{"compound": "clean Ag(111) surface", "system": "Al atom (in C2H6Al; bonded to 2 C, and to 3 Ag of the surface) of the adsorbed product of the step AlMe3 → AlMe2* + Me*, coverage 0.87 per nm²", "method": "r2SCAN ΔSCF on r2SCAN+rVV10 geometries", "remark": "its lab check passed, but had no case like this; its calibration, in a metal, may not carry over; the product may have lower forms", "core-level Al 2p3/2 binding energy (from the Fermi level, calibrated to one measured line) [eV]": 72.75}